TmPdGa2 (Cmcm), (010) surface, ending in Pd over 2 Ga
functional: DFT (r2SCAN)
vacuum work function: 4.5 eV